We ran ωB97X-D3(BJ) on gaseous TiF2Cl (name: chlorodifluorotitanium) and found that its Ti-F distance (center to ligand) is 1.770 Å, its Ti-Cl distance is 2.211 Å, its smallest Cl-Ti-F angle is 119 degrees, its largest Cl-Ti-F angle is 120 degrees and its F-Ti-F angle is 121 degrees. We ran ωB97X-D3(BJ) on the transition state for gas-phase ligand exchange between WF6 and TiCl4 to give WClF5 and TiCl3F (singlet pathway, elementary step 2 of 2) and found that its Ti-F distance (bond that the reaction forms) is 2.02 Å and its Ti-F Mayer bond order (bond that the reaction forms) is 0.38. When the TiF4 + Si2Cl6 → Ti(SiCl3)F3 + SiCl3F silylation transition state in the gas phase (via the spin-singlet route) is calculated with ωB97X-D3(BJ), the Ti-F distance (breaking bond) is 2.05 Å, the Ti-F Mayer bond order (breaking bond) is 0.33, the Si-Si distance (breaking bond) is 2.60 Å, the Si-Si Mayer bond order (breaking bond) is 0.56, the Ti-Si distance (forming bond) is 2.81 Å and the Ti-Si Mayer bond order (forming bond) is 0.28. We ran ωB97X-D3(BJ) on gaseous TiF4(NH3) (name: amminetetrafluorotitanium) and found that its Ti-F distance (center to ligand) is 1.762 Å, its Ti-N distance is 2.305 Å, its smallest F-Ti-F angle is 99 degrees, its largest F-Ti-F angle is 118 degrees, its smallest F-Ti-N angle is 81 degrees and its largest F-Ti-N angle is 180 degrees. When gaseous TiF3(NH3)⁺ (singlet, cation of: amminetrifluorotitanium) is calculated with ωB97X-D3(BJ), the Ti-F distance (center to ligand) is 1.712 Å, the Ti-N distance is 2.111 Å, the F-Ti-F angle is 115 degrees, the smallest F-Ti-N angle is 103 degrees and the largest F-Ti-N angle is 104 degrees. We ran ωB97X-D3(BJ) on the TiF3···SiH3F product complex formed by gas-phase abstraction from TiF4 by SiH3 (S = 1/2) and found that its Ti-F distance (bond that the reaction breaks) is 2.12 Å, its Ti-F Mayer bond order (bond that the reaction breaks) is 0.23, its Si-F distance (bond that the reaction forms) is 1.68 Å and its Si-F Mayer bond order (bond that the reaction forms) is 0.77. We ran ωB97X-D3(BJ) on an intermediate complex in the ligand exchange TiF4 + Al(CH3)3 → Ti(CH3)F3 + Al(CH3)2F in the gas phase (in the singlet state, with the new bonds and those yet to be cleaved) and found that its Ti-F distance (bond that the reaction breaks) is 2.02 Å, its Ti-F Mayer bond order (bond that the reaction breaks) is 0.38, its Al-C distance (bond that the reaction breaks) is 2.21 Å, its Al-C Mayer bond order (bond that the reaction breaks) is 0.42, its Ti-C distance (bond that the reaction forms) is 2.21 Å and its Ti-C Mayer bond order (bond that the reaction forms) is 0.78. When gaseous TiF2(NMe2)⁻ (triplet, anion of: (dimethylamido)difluorotitanium) is calculated with ωB97X-D3(BJ) (remark: a ground state's spin is unsure), the Ti-F distance (center to ligand) is 1.890 Å, the Ti-N distance is 2.019 Å, the F-Ti-F angle is 130 degrees and the F-Ti-N angle is 115 degrees.